DFT results

Task: estimate the r²SCAN+U+rVV10 with independent particles and r²SCAN+U+rVV10's gap result for orthorhombic copper germanate (r2SCAN+U+rVV10 relaxed structure).
Answer: optical dielectric constant 3.92
In the lab, CuGeO3 (Pmma) shows an electronic permittivity of 3.5 (along x, axis labelled x in source).

Q: What does r²SCAN0 give for beryllonite (sodium beryllium phosphate) (P21/c)?
A: The optical dielectric constant is 2.34.